{"formula": "SiO2 on Si(001) under 1.5% biaxial compression", "case": "Si atom (bonded to 3 Si at 2.34 to 2.37 Å; 2.2 Å from the defect's centre; 3.3 Å into the Si from the interface) at a Si vacancy (charge 0; 2.1 Å into the Si from the interface) in a stack", "xc": "PBEsol ΔSCF on HSE06 geometries", "remark": "atoms' shifts narrowly missed their lab check; one small model of the interface; the frozen core made Si's shifts 12% too large in test molecules", "change in the same atom's Si 2p binding energy on introducing the defect [eV]": -0.89, "Si 2p binding-energy shift excluding final-state screening, vs. the same atom with no defect [eV]": -0.81, "screening part of the defect-induced Si 2p core-level shift (same atom, with vs. without the defect) [eV]": -0.08}